DFT results

r2SCAN meta-GGA run on Σ5 (310)[001] symmetric tilt coincidence-site-lattice boundary in CsCl-type IrAl with S occupying the Ir site, substituting on the most open Ir site, one solute atom per 0.85 nm² (remark: not checked against measurements; the solute relaxes over 1 Å off that site) finished: solute segregation energy, referenced to a substitutional site in bulk IrAl (negative values favour segregation) = -2.12 eV